- orthorhombic In2HfO5 (space group Pnma): r²SCAN electron band mass 0.28 m_e
- triclinic AgMn(IO3)3 (space group P-1): r2SCAN+rVV10 electron band mass 2.10 m_e
- rhombohedral Na3Tl3CoF8 (space group R-3m): r2SCAN+U electron band mass 0.40 m_e
- Pb4ScTa3O13 (space group R3m): r²SCAN electron band mass 0.40 m_e
- Li2EuSiO4 (space group P3121): r²SCAN electron band mass 0.67 m_e
- La2NiTiO6 (space group P21/c): r2SCAN+U electron band mass 7.10 m_e
- tetragonal AuIn5Te8 (space group P-42m): r2SCAN+rVV10 electron band mass 0.11 m_e
- monoclinic Sr2Sb2O2Te3 (space group C2/m): r2SCAN+rVV10 electron band mass 0.32 m_e
- Gd2WO6 (space group C2/c): r²SCAN electron band mass 6.00 m_e
- SrAcCuO4 (space group Cmcm): r²SCAN electron band mass 2.10 m_e
- monoclinic Sr4LaFe4CrO15 (space group Cm): r2SCAN+U electron band mass 1.50 m_e
- tetragonal K5PPo (space group P4/mmm): r2SCAN+rVV10 electron band mass 0.20 m_e
- tetragonal K2PuO4 (space group I4/mmm): r²SCAN electron band mass 3.70 m_e
- Fr5AmO6 (space group C2/m): r²SCAN electron band mass 8.20 m_e
- monoclinic K2H2Se (space group C2/c): r²SCAN electron band mass 1.10 m_e
- monoclinic PbIn2I2Cl2 (space group C2/m): r2SCAN+rVV10 electron band mass 0.62 m_e
- ferroelectric CDP: r²SCAN electron band mass 0.48 m_e
- monoclinic CaAsP (space group C2): r²SCAN electron band mass 0.55 m_e
- monoclinic C4H8N2O (space group P21/c): r2SCAN+rVV10 electron band mass 3.00 m_e
- rhombohedral YIn2CrS6 (space group R3): r²SCAN electron band mass 2.20 m_e
- rhombohedral NiMn15O32 (space group R-3m): r2SCAN+U electron band mass 2.50 m_e
- orthorhombic Na2DyMoO4(PO4) (space group Ibca): r²SCAN electron band mass 4.60 m_e
- Fe2TcBr8 (space group C2/m): r2SCAN+U+rVV10 electron band mass 12.00 m_e
- triclinic Fr2KGdF6 (space group P-1): r²SCAN electron band mass 1.20 m_e
- RbCu(SO4)2 (space group P-1): r²SCAN electron band mass 19.00 m_e
- double perovskite Sr2CdTeO6: r²SCAN electron band mass 0.42 m_e
- trigonal CrW2O6 (space group P3): r2SCAN+U electron band mass 4.00 m_e
- monoclinic PbIn2NpCl8 (space group P2/m): r2SCAN+rVV10 electron band mass 11.00 m_e
- tetragonal Cs2CuH5 (space group I4mm): r²SCAN electron band mass 1.20 m_e
- tetragonal Ba3SrCl4F4 (space group P4mm): r²SCAN electron band mass 0.63 m_e
- C6H6CuIN2O (space group P21/c): r2SCAN+rVV10 electron band mass 6.10 m_e
- monoclinic PbBOF3 (space group P21/c): r2SCAN+rVV10 electron band mass 0.94 m_e